| Formula | Symmetry | Functional | Remark | Energy of mixing from BeTe and BeO in the F-43m structure [meV/atom] |
|---|---|---|---|---|
| Be2TeO | P-4m2, #115 | rMS-RPBEl | doubtful: the cell and its end members may not have kept one structure | 695.7 |
| Be4Te3O | P-43m, #215 | rSCAN | doubtful: it includes the strain energy of another functional's geometry | 432.1 |